low-cristobalite SiO₂(101) carrying 4.9 single (Q³) SiOH groups per 100 Å², reaction O-AlBr2* + NH3 → O-AlBr(NH2)* + HBr (co-reactant's ligand exchange; following O-H* + AlBr3 → O-AlBr2* + HBr; the grafted Al is bonded to one O and one OH of the surface), 1.63 nm² cell by r2SCAN+rVV10 (remark: the saddle covers only part of the step; the saddle may be that of another motion) → zero-point correction to the activation barrier (from the adsorbed state) -0.12 eV, zero-point correction to the transition-state energy (relative to the separated reactants) -0.01 eV
adlayer of Me-amd on Al/Cu-terminated η2-CuAl(001) (axes b < c < a), 1.48 nm² cell, Me-amd: N,N'-dimethylacetamidinate by RPBE//rev-vdW-DF2 (remark: not checked against measurements; a forced packing, past saturation) → mean formation energy per adsorbate (4.1 per nm², against CH4(g), NH3(g) and H2(g)) 5.62 eV
ZrN (Fm3̄m), in uniaxial strain normal to (100), lateral lattice held by r2SCAN (remark: past the first instability in r2SCAN) → in-plane normal stress (along [010], at the highest stress, positive in tension) 13.4 GPa, in-plane normal stress (perpendicular to [010] in the plane, at the highest stress, positive in tension) 13.4 GPa, shortest Zr-N distance (among the unstrained crystal's neighbours, at the highest stress) 2.29 Å, longest Zr-N distance (among the unstrained crystal's neighbours, at the highest stress) 2.64 Å
4H-SiC(112̄0)/SiO₂ interface structure, N on C's site with added H (charge 0; 2.1 Å into the 4H-SiC from the interface; nearest its centre are H at 1.0 Å, N at 1.0 Å and Si at 1.9 Å) in a stack by PBEsol on HSE06 geometries (remark: atoms' shifts narrowly missed their lab check; one small model of the interface) → initial-state Si 2p binding-energy shift caused by the defect (one atom 1.9 Å from the defect's centre, the lower in value of 2 sorts there) 0.31 eV, initial-state Si 2p binding-energy shift caused by the defect (one atom 1.9 Å from the defect's centre, the higher in value of 2 sorts there) 0.37 eV, initial-state C 1s binding-energy shift caused by the defect (one atom 2.1 Å from the defect's centre) -1.78 eV, initial-state Si 2p binding-energy shift caused by the defect (one atom 2.4 Å from the defect's centre) 0.08 eV, initial-state C 1s binding-energy shift caused by the defect (mean over 2 atoms 2.6 Å from the defect's centre) -0.04 eV, initial-state Si 2p binding-energy shift caused by the defect (one atom 2.7 Å from the defect's centre) 0.32 eV
IrO₂ (P4₂/mnm), Nᵢ, most stable site, N takes a site of O and pushes that atom out, N next to 1 O, host O displaced off the lattice sites, N taken from N2 gas by PBEsol on rescaled r2SCAN geometries (remark: not checked against measurements) → solution energy (without zero-point energy) 3.66 eV, solution energy (with zero-point energy from r2SCAN) 3.72 eV
HfF4(100), ligand transfer F* + CCl4 → Cl* + CFCl3, which hands Cl to a top Hf atom (originally bonded to 6 F), 1.52 nm² cell by ωB97M-V//r2SCAN+rVV10 (remark: r2SCAN+rVV10 missed its lab check on barriers) → activation barrier (from the adsorbed state) 0.51 eV, transition-state energy (relative to the separated reactants) 0.06 eV, reverse barrier (from an intermediate) 0.36 eV
antipolar orthorhombic (Pbca) ZrO₂ co-doped with 6.25 cat.% Sr and 12.5 cat.% Nb, stress-free, one quasi-random Zr26Nb4Sr2O64 cell by r2SCAN+rVV10 → volume per cation site 33.90 Å³
interstitial H near the interface of HfO2 on Ge(001), 3.8 Å into the amorphous HfO2 from interface 1, the upper (001) face of Ge against HfO2, bonded to 1 O at charge +1, bonded to 3 Hf at charge -1 by r2SCAN (remark: one site in one model; shallow levels aren't counted; includes a wider rearrangement of the stack; its depth differs with its charge) → stable charge across the gap of Ge 1 e
ZrSiO4 (I41/amd), vacancy of O next to interstitial H, charge -2, spin 1/2, about C1 symmetry, nucleus: Si with 4 O at 1.59 to 1.64 Å, 3.23 Å from the atom with the most spin by PBEsol on HSE06 geometries → net spin on the atom (in its Voronoi cell) 0.004 electrons
O interstitial at the (112̄1) twin boundary in WC-type TaN, most stable site, one solute atom per 0.66 nm² by r2SCAN → shortest O-Ta distance from the solute 1.89 Å, shortest O-N distance from the solute 2.25 Å, Bader charge of the O solute -1.22 e, Voronoi volume of the O solute 9.8 Å³
*HN(CH₃)₂ → *CH₃NHCH₂ + *H on the Co/Si-terminated CoSi₂(110) facet by RPBE//rev-vdW-DF2 → activation barrier from the adsorbed reactant 1.17 eV, energy of the transition state relative to the gas-phase reactant 0.66 eV
the reaction N2O* → NO* + N* on Ru(0001) precovered with 2.9 CH2CHCH2 per nm², 1.02 nm² cell by rev-vdW-DF2 (remark: this method missed its lab check on clean surfaces' barriers; the clean surface's value is doubtful) → energy of the transition state less that on the clean surface, both relative to the gas -0.23 eV